amorphous InGaZnO4 of low density (5.53 g/cm³), H atom (neighbours Zn at 1.67 Å (which has 5 O), Ga at 1.80 Å (4 O), Zn at 2.19 Å (4 O); nearest O at 2.35 and 2.50 Å) at interstitial H (charge -1; as H on metal; nearest metals Zn at 1.7 Å, Ga at 1.8 Å, Zn at 2.2 Å, Ga at 2.9 Å and Ga at 3.1 Å) / DFT-r2SCAN (remark: such values missed their lab check, which had only other elements; a learned potential made the glass; usually not the lowest form at this charge) / ²H quadrupole coupling C_Q (eQV_zz/h): 0.073 MHz / asymmetry η_Q of the quadrupole coupling tensor: 0.19